First-principles data

[DFT-r2SCAN] hexagonal Ag1 Bi1 O2 [P6_3/mmc, hexagonal]: electron effective mass = 0.47 mₑ
[DFT-r2SCAN] rhombohedral Sr2NF (strontium nitride fluoride) [R-3m, rhombohedral]: electron effective mass = 0.39 mₑ
[r2SCAN+U+rVV10] Cs2LiMnCl6 [C2/m]: electron effective mass = 3.90 mₑ
[DFT-r2SCAN] orthorhombic O8 Pu1 Sc2 Tl1 [Cmmm, orthorhombic]: electron effective mass = 15.00 mₑ
[DFT-r2SCAN] orthorhombic Mo2 N6 Sr3 [Imm2, orthorhombic]: electron effective mass = 0.65 mₑ
[DFT-r2SCAN] orthorhombic F6 K1 Pb1 Pd1 [Imma, orthorhombic]: electron effective mass = 2.20 mₑ
[DFT-r2SCAN] rhombohedral Ag1 Mg2 Np1 O6 [R3, rhombohedral]: electron effective mass = 34.00 mₑ
[DFT-r2SCAN] monoclinic Er2 La1 Na3 S6 [C2/m, monoclinic]: electron effective mass = 0.62 mₑ
[DFT-r2SCAN] Na2CeMnS4 [Imma]: electron effective mass = 25.00 mₑ
[r2SCAN+rVV10] C12H12N2S2 [P21]: electron effective mass = 8.10 mₑ
[r2SCAN+rVV10] triclinic C24H12B2N4O4 [P-1, triclinic]: electron effective mass = 2.90 mₑ
[DFT-r2SCAN] Cs3K(NO3)2 [P-3m1]: electron effective mass = 31.00 mₑ